Calculated properties

We ran PBEsol on tetragonal ZrAl3 and found that its electronic density of states near the Fermi level (within about 0.2 eV) is 0.271 states/eV per atom.